DFT results

| formula | case | theory | remark | quadrupole coupling C_Q of ¹¹⁵In [MHz] |
|---|---|---|---|---|
| reduced-density amorphous InGaZnO<sub>4</sub> (ρ = 5.24 g cm⁻³) | In atom (bonded to 5 O at 2.09 to 2.25 Å), defect-free, quenched sample 2 | HSE06 on r²SCAN geometries | such values missed their lab check, which had only other elements; a learned potential made the glass | 256 |